Within RPBE at r2SCAN's lattice, N on O's site next to Y on Hf's site in HfSiO4 [I41/amd] (charge 0, Cs symmetry) is found to have a bond length N-Si (at the defect) of 1.741 Å.